Simulation summary

1. CaCu2Al, (11-20)-oriented slab, thickness ~10 Å, Ga replacing the outermost Al atoms: DFT-PBEsol electronic density of states near the Fermi level (within about 0.2 eV) 0.572 states/eV per atom
2. Hf2TiN2 (space group C2/m), (001) face, 22.5 Å slab: DFT-r2SCAN electronic density of states near the Fermi level (within about 0.2 eV) 0.460 states/eV per atom
3. CrPdAs (space group Pnma), (001) surface, 7.5 Å film: DFT-r2SCAN electronic density of states near the Fermi level (within about 0.2 eV) 0.521 states/eV per atom, spin polarisation of the electronic states near the Fermi level 28.42 %, highest spin magnetic moment among all atomic sites 3.594 Bohr magnetons
4. PtCu3 (space group P63/mmc), (0001) face, 8.4 Å slab: r²SCAN+SOC electronic density of states near the Fermi level (within about 0.2 eV) 0.390 states/eV per atom
5. Sc6Te3SeS2 (space group C2/m), (010) surface, 11.6 Å film: HSE12s electronic density of states near the Fermi level (within about 0.2 eV) 0.408 states/eV per atom
6. SrZn2, (10-11)-oriented slab, thickness ~14 Å, Ca replacing the outermost Sr atoms: DFT-HSE06 electronic density of states near the Fermi level (within about 0.2 eV) 0.626 states/eV per atom
7. Ge2Te3 (space group R-3m), (11-20) face, 4.1 Å slab: WC electronic density of states near the Fermi level (within about 0.2 eV) 0.595 states/eV per atom
8. CaIn2Ga2 (space group I4/mmm): mTASK electronic density of states near the Fermi level (within about 0.2 eV) 0.190 states/eV per atom
9. Ni2CuAl5 (space group R3m), (11-20) surface, 5.6 Å film: r²SCAN+rVV10 (remark: doubtful) electronic density of states near the Fermi level (within about 0.2 eV) 0.488 states/eV per atom
10. HfN (space group P63/mmc), (10-10) surface, 13.5 Å film: DFT-r2SCAN electronic density of states near the Fermi level (within about 0.2 eV) 0.316 states/eV per atom
11. Ba3CaMg (space group Cmcm), (001) face, 12.5 Å slab: r²SCAN+SOC electronic density of states near the Fermi level (within about 0.2 eV) 1.514 states/eV per atom
12. CoB (space group I41/amd), (110) face, 6.2 Å slab: DFT-r2SCAN electronic density of states near the Fermi level (within about 0.2 eV) 0.621 states/eV per atom
13. La2Ni3 (space group Cmce): DFT-r2SCAN electronic density of states near the Fermi level (within about 0.2 eV) 0.812 states/eV per atom
14. Y5SiSe4 (space group I4/m): DFT (LDA) electronic density of states near the Fermi level (within about 0.2 eV) 0.424 states/eV per atom
15. MgSc2Br6 (space group C2/m), atomically thin sheet, N = 2 layers: DFT-r2SCAN electronic density of states near the Fermi level (within about 0.2 eV) 0.644 states/eV per atom
16. CaAu4Ag2 (space group I4/mmm), (101) face, 8.5 Å slab: r²SCAN+SOC electronic density of states near the Fermi level (within about 0.2 eV) 0.293 states/eV per atom
17. In2Sb2Se3Te3 (space group P1): HSE06+D3(BJ) electronic density of states near the Fermi level (within about 0.2 eV) 0.175 states/eV per atom
18. Co2AlSi, (110)-oriented slab, thickness ≈ 8 Å, indices referred to the ordered cell, Zn substituted for the outermost Al: DFT-PBEsol electronic density of states near the Fermi level (within about 0.2 eV) 0.712 states/eV per atom, spin polarisation of the electronic states near the Fermi level -12.67 %, highest spin magnetic moment among all atomic sites 0.519 Bohr magnetons
19. FeIrCo4 (space group Pmmm), (110) face, 6.2 Å slab: DFT-HSE06 (remark: not the ground state) electronic density of states near the Fermi level (within about 0.2 eV) 0.294 states/eV per atom, spin polarisation of the electronic states near the Fermi level -27.96 %, highest spin magnetic moment among all atomic sites 3.219 Bohr magnetons
20. ZrTiCu (space group P4/nmm), (100) surface, 7.6 Å film: DFT-HSE06 electronic density of states near the Fermi level (within about 0.2 eV) 0.758 states/eV per atom
21. ordered Ta0.2Nb0.8Ru (space group P4/m): DFT-PBEsol electronic density of states near the Fermi level (within about 0.2 eV) 0.828 states/eV per atom, Voigt–Reuss–Hill shear modulus 64.69 GPa, Young's modulus (Voigt–Reuss–Hill average) 178.9 GPa, C11 336.4 GPa, C12 233.0 GPa, C13 189.2 GPa
22. ZrPdIn2 (space group Cmcm): DFT-r2SCAN electronic density of states near the Fermi level (within about 0.2 eV) 0.546 states/eV per atom
23. WSnS4 (space group Pmmn), atomically thin sheet, N = 4 layers: r²SCAN+rVV10+SOC electronic density of states near the Fermi level (within about 0.2 eV) 0.252 states/eV per atom
24. Zr2Sn (space group I4/mcm), (101) face, 10.9 Å slab: DFT-PBEsol electronic density of states near the Fermi level (within about 0.2 eV) 0.863 states/eV per atom